[r2SCAN+rVV10] freestanding (011)-oriented Hf₀.₅Zr₀.₅O₂ thin film 8 cation layers thick, cut from the ferroelectric orthorhombic Pca2_1 phase, polar axis c, Hf and Zr in alternate planes, with 1 H2O taken up on each face per 37 Å² cell (remark: not checked against measurements; it may have no barrier to the lower form; only metastable): average bond length of 2-fold coordinated O at the negative polar surface = 2.03 Å, ⟨q_Bader⟩ of O bound to 2 cations at the P− face = -1.27 e, average bond length of 3-fold coordinated O at the negative polar surface = 2.09 Å, ⟨q_Bader⟩ of O bound to 3 cations at the P− face = -1.30 e, mean bond distance to the cation for 1-coordinate OH on the negatively polarised face = 1.95 Å, mean net charge from Bader analysis of OH with 1 cation neighbour on the polarisation's negative face = -0.62 e